{"compound": "TiPt7", "space_group": "I4/mmm", "system": "(100) surface, 3.9 Å film", "method": "DFT (PBEsol)", "work function [eV]": 5.50}
{"compound": "Co2Pt", "system": "(110) slab, approximately 7 Å thick, {100} in cubic notation, with iron replacing the outermost cobalt", "method": "PBEsol+SOC", "work function [eV]": 5.03}